body-centered cubic K, rubidium at a substitutional site, sublattice concentration 1/32 | PBE | substitution energy E<sub>sub</sub>: 0.01 eV
W<sub>2</sub>Mo<sub>2</sub>S<sub>7</sub>Te [#156], nitrogen-on-sulfur substitution (site 1 of 7), sublattice concentration 1/21 | r2SCAN+D3(BJ) | substitution energy E<sub>sub</sub>: 2.05 eV